Simulation summary

1. TaWS2Se2 in P-6m2, Bi substituting for Ta, 1 in 4: r²SCAN (remark: doubtful: it includes the strain energy of another functional's geometry) substitution energy E_sub 4.84 eV
2. GeSi4C5 in P3m1, Al substituting for Si (site 2 of 4), 1 in 16: optB86b-vdW (remark: doubtful: it includes the strain energy of another functional's geometry) substitution energy E_sub 1.37 eV
3. orthorhombic ReMo2WS8 in Pmm2, #25, Bi_{Mo} (site 2 of 2), 1 in 4: PBE+D3(BJ) substitution energy E_sub 5.95 eV
4. rhombohedral Cu3InO2 in R-3m, #166, N_{O}, 1 in 8: PBEsol substitution energy E_sub 2.38 eV
5. monoclinic ordered Hf0.5Ti0.5Si in P21/m, #11, Nb_{Hf}, 1 in 8: r²SCAN (remark: doubtful: it includes the strain energy of another functional's geometry) substitution energy E_sub 0.34 eV
6. trigonal WHfN in P31m, #157, B_{N} (site 2 of 2), 1 in 9: LDA substitution energy E_sub 2.55 eV
7. monoclinic NbYO4 in P2/c, #13, H_{O} (4-fold site), 1 in 16: PBEsol (remark: doubtful: it includes the strain energy of another functional's geometry) substitution energy E_sub 5.10 eV
8. rhombohedral BiKTe2 in R-3m, #166, As_{Te}, under -0.8% of biaxial strain in the (0001) plane, 1 in 14: r²SCAN (remark: doubtful: it includes the strain energy of another functional's geometry) substitution energy E_sub 1.81 eV
9. GeSb2Te4 in R3m, P substituting for Te (next to 3 Sb), 1 in 16: r2SCAN+rVV10 substitution energy E_sub 0.63 eV
10. cubic PbSnNb6 in Pm-3, #200, Zn_{Sn}, 1 in 4: PBE (remark: doubtful: it includes the strain energy of another functional's geometry) substitution energy E_sub 0.91 eV
11. ScCu2 in I4/mmm, Li substituting for Cu, 1 in 18: PBE substitution energy E_sub 0.51 eV
12. monoclinic GeSiN2O in Cm, #8, Ga_{Si}, 1 in 6: LDA (remark: doubtful: it includes the strain energy of another functional's geometry) substitution energy E_sub 4.30 eV
13. trigonal Sn2HfS5Se in P3m1, #156, P_{Se}, 1 in 4: r²SCAN (remark: doubtful: it includes the strain energy of another functional's geometry) substitution energy E_sub 1.95 eV
14. orthorhombic Al2In2AsSb3 in Pmm2, #25, Cd_{In} (next to 2 As and 2 Sb), 1 in 8: PBEsol substitution energy E_sub 0.56 eV
15. hexagonal Al3Lu in P63/mmc, #194, Zn_{Al}, 1 in 18: r²SCAN substitution energy E_sub 0.14 eV
16. Cd2SeTe in R3m, Sb substituting for Cd (next to 3 Se and 1 Te), 1 in 14: r²SCAN (remark: doubtful: it includes the strain energy of another functional's geometry) substitution energy E_sub 2.56 eV
17. AcH2 in Fm-3m, N substituting for H, 1 in 32: r2SCAN+D3(BJ)-ATM substitution energy E_sub -1.11 eV
18. trigonal ordered InSe0.75S0.25 in P3m1, #156, I_{Se} (site 1 of 3), 1 in 12: r2SCAN+D3(BJ) (remark: doubtful: it includes the strain energy of another functional's geometry) substitution energy E_sub 1.26 eV
19. trigonal WNbS3Se in P3m1, #156, Bi_{Nb}, 1 in 4: PET-OMat-S (machine-learned potential) (remark: doubtful: it includes the strain energy of another functional's geometry) substitution energy E_sub 4.83 eV
20. cubic ordered HgTe0.75Se0.25 in P-43m, #215, Sb_{Se}, 1 in 4: PBEsol (remark: doubtful) substitution energy E_sub 0.74 eV
21. monoclinic Mo2Ta2S5Te3 in Cm, #8, Cl_{S} (site 3 of 5), 1 in 10: PET-MAD-S 1.6 (machine-learned potential) (remark: doubtful: it includes the strain energy of another functional's geometry) substitution energy E_sub -0.22 eV
22. TaWCN in Pmm2, Se substituting for C, 1 in 8: r²SCAN (remark: doubtful: it includes the strain energy of another functional's geometry) substitution energy E_sub 3.96 eV
23. Ni8GeSi3 in Pm, Co substituting for Ni (site 5 of 8), 1 in 16: SevenNet-0 (machine-learned potential) substitution energy E_sub 0.07 eV
24. Bi3SbTe6, Pb substituting for Bi (site 1 of 3) in a sheet, 1 in 6: r²SCAN (remark: doubtful: it includes the strain energy of another functional's geometry) substitution energy E_sub 0.24 eV